* (101)-oriented alpha-cristobalite SiO₂ with 4.9 Q3 Si-OH surface sites per nm², band of the Si-O stretch of O bonded to Mo and Si (mixed with the Mo-O stretch of O bonded to Mo and Si; motion of the slab's own bonds; one mode per cell) at the reacting site after the step O-H* + MoOCl4 → O-MoOCl3* + HCl, 1.6 nm² supercell: PBEsol (remark: the product may have lower forms) d_avg of the bonds involved in the stretching mode 1.668 Å
* Si(100)-(2×1) with coadsorbed NH₂ and H (one pair per dimer, all NH₂ along one edge of the dimer row), band of the symmetric N-H stretch of NH2 bonded to Si (one mode per cell) at the reacting site after the step N-H* + SiMe3(NMe2) → N-SiMe3* + HNMe2, 1.2 nm² supercell: rev-vdW-DF2 (remark: the product may have lower forms) d_avg of the bonds involved in the stretching mode 1.025 Å